Simulation summary

ZrTiPt10P2 (I4/mmm) was studied in PET-MAD-S 1.6 (machine-learned potential), where its bulk modulus K equals 195 GPa.
NaScTe2 (P63/mmc) was studied in LDA, where its bulk modulus K equals 39 GPa.
Within r2SCAN, Mg2Hg2S3Se (No. 35) is found to have a bulk modulus K of 56 GPa.
RbZnSeH (No. 166) was studied in PET-OMAD-S (machine-learned potential), where its bulk modulus K equals 32 GPa.
Within MACE-MPA-0 (machine-learned potential), PdCo2Sn4 (No. 12) is found to have a bulk modulus K of 100 GPa.
Within r2SCAN, LuGe3 (No. 63) is found to have a bulk modulus K of 84 GPa.
Within r2SCAN, Ca3SO6 (No. 148) is found to have a bulk modulus K of 142 GPa.
KLuTe2 (R-3m) was studied in PBEsol, where its bulk modulus K equals 31 GPa.